Simulation summary

Sr3V2H2O5 [Immm], (101) surface, ending in half a plane of Sr over H, Sr and O, from the bulk band edges by DFT-r2SCAN => electron affinity χ 1.2 eV